{"compound": "In₂MgGeN₄", "space_group": "Pmn2₁, No. 31", "method": "DFT-r2SCAN", "electrons' distance to the next band at their edge [eV]": 2.78, "holes' least distance to the next band, among the states near their edge [eV]": 0.00, "hole mass in the lightest direction [mₑ]": 1.39, "hole mass in the heaviest direction [mₑ]": 2.29, "distance from the holes' edge to the other spin's [eV]": 0.00, "holes' distance to the next band at their edge [eV]": 0.06}